MoPAs (110) in C2/m (8.9 Å thick film) was studied in r2SCAN+SOC, where its DOS within ~0.2 eV of E_F equals 0.484 states/eV per atom.
Within HSE06, Ga₅N₂P₂As (100) in Imm2 (5.5 Å thick film) is found to have an EA of 4.33 eV.
BiAsSe in Pnma was studied in PBEsol+D3(BJ), where its DOS within ~0.4 eV of E_F equals 0.113 states/eV per atom.
Within HSE06, Rb₂Cd₂OSe₂ in C2/m is found to have a shortest nearest-neighbor distance of 2.111 Å.